Task: estimate the HSE06 result for substitutional fluorine on the sulfur site in CuNdS$_2$ [P2$_1$/c] (Wyckoff 4e, x = 0.09, y = 0.73, z = 0.5) (remark: 4f levels left out).
Answer: (0/+1) defect level above the top of the valence band 2.05 eV and (0/+1) defect level below the bottom of the conduction band 0.02 eV

Q: What does r2SCAN with HSE06 band edges give for substitutional chlorine on the oxygen site in Ca$_4$O$_{19}$P$_6$ [P$\bar{1}$] (2i Wyckoff site with reduced coordinates (0.18, 0.97, 0.44))?
A: The (-1/+1) defect level above the top of the valence band is 4.62 eV and the (-1/+1) defect level below the bottom of the conduction band is 2.82 eV.

Q: What does HSE06 give for substitutional nitrogen on the oxygen site in monoclinic Bi$_2$O$_{11}$Te$_4$ (Wyckoff 4e, x = 0.37, y = 0.52, z = 0.04)?
A: The (+2/+3) defect level above the top of the valence band is 0.81 eV and the (+2/+3) defect level below the bottom of the conduction band is 3.26 eV.

Task: estimate the HSE06 result for substitutional magnesium on the copper site in Cu$_8$Se$_6$Si [Pmn2$_1$] (2a position with (x, y, z) = (0, 0.09, 0)) (remark: By its imaginary polar vibration the perfect crystal would distort at 0 K, and these numbers are for the undistorted form).
Answer: (0/+1) defect level above the top of the valence band 1.29 eV and (0/+1) defect level below the bottom of the conduction band 0.00 eV

Task: estimate the r2SCAN with HSE06 band edges result for substitutional hafnium on the strontium site in cubic strontium titanium oxide (remark: further charges may be stable; The perfect crystal gains by a distortion that a defect or a carrier set off in another calculation, so it is probably unstable at 0 K, and these numbers are for the undistorted form).
Answer: (+1/+2) defect level above the top of the valence band 3.33 eV, (+1/+2) defect level below the bottom of the conduction band 0.00 eV, (0/+1) defect level above the top of the valence band 3.34 eV and (0/+1) defect level below the bottom of the conduction band 0.00 eV

Q: What does DD-RSH-CAM give for a vacancy on the selenium sublattice in InSbSe [Cm] (2a position with (x, y, z) = (0.89, 0, 0.22)) (remark: further charges may be stable)?
A: The (0/+2) defect level above the top of the valence band is 0.07 eV, the (0/+2) defect level below the bottom of the conduction band is 1.70 eV, the (-1/0) defect level above the top of the valence band is 1.70 eV and the (-1/0) defect level below the bottom of the conduction band is 0.07 eV.

Task: estimate the r2SCAN with HSE06 band edges result for a phosphorus-on-aluminum antisite in ordered Ga$_{0.75}$Al$_{0.25}$P [P$\bar{4}$3m].
Answer: (+1/+2) defect level above the top of the valence band 1.17 eV, (+1/+2) defect level below the bottom of the conduction band 1.12 eV, (0/+1) defect level above the top of the valence band 1.41 eV, (0/+1) defect level below the bottom of the conduction band 0.89 eV, (-1/0) defect level above the top of the valence band 2.09 eV and (-1/0) defect level below the bottom of the conduction band 0.21 eV

Q: What does r2SCAN with HSE06 band edges give for substitutional oxygen on the phosphorus site in AsCdGeP [I2$_1$2$_1$2$_1$]?
A: The (-1/+1) defect level above the top of the valence band is 0.70 eV and the (-1/+1) defect level below the bottom of the conduction band is 0.35 eV.